Simulation summary

Task: estimate the r2SCAN result for Ta diffusion along the Σ5 (310)[001] symmetric tilt grain boundary in bcc Mo (remark: this method missed its lab check).
Answer: Em of the substitutional Ta–Mo vacancy pair along [001] 1.88 eV and Em of the substitutional Ta–Mo vacancy pair along [1-30] 1.88 eV